Computed values

ScTaO₄ in #30, -0.8% uniaxial strain along [001]
functional: MACE-MPA-0 (machine-learned potential)
remark: without LO-TO splitting
ω_max(Γ): 827 cm^-1